Simulation summary

1. CsK2Zn3As3 [P-6m2]: HSEsol volume 27 Å³/atom
2. Na$_{6}$MgSi$_{8}$ [Pa$\bar{3}$, No. 205]: HSE06 hybrid DFT theoretical E$_{g}$ (direct) 2.33 eV
3. MnTi2O4 [Cmcm]: r²SCAN+U formation energy per atom -2.8 eV/atom
4. SmMg3CuCd [Cmmm]: r2SCAN meta-GGA (remark: 4f moments left out) total magnetic moment per atom 0.0 μ_B/atom